We ran r2SCAN+rVV10 on a bilayer of α-In2Se3-type In2S3 (fourfold side down) on α-In2Se3-type In2S3 (fourfold side up) with its upper layer shifted 5/12 of the cell's long diagonal from AcBbA AbBcA stacking (at -2% biaxial strain, sites lettered from the bottom, anions in capitals, AcBbA BcCaB is at 1/3) (remark: not checked against measurements; a layer's own planes slip at some shifts, so it may keep its form only by symmetry) and found that its interlayer sliding energy measured from the AcBbA BcCaB registry is 7.94 meV per unit cell, its interlayer distance between facing atomic planes is 3.106 angstrom and its dipole potential step (upper vacuum relative to lower vacuum) is 7.4 mV.